Simulation summary

Formula; Symmetry; Functional; Shear modulus μ [GPa]; E [GPa]
MoNiSi; #63; r2SCAN; 148.8; 376
MgRhCuIn; #216; r2SCAN; 36; 98
EuRe2B6; Immm; PBE; 147; 368
CsCrSe2; #166; r2SCAN+rVV10; 31; 76
KNi2F6; #225; r2SCAN; 53; 136
Tl2AgSbSe4; #121; r2SCAN+rVV10; 12; 31
Rh2MnSi; Pnma; r2SCAN; 60; 162
Pr3Au5In; #193; r2SCAN; 13.5; 38.3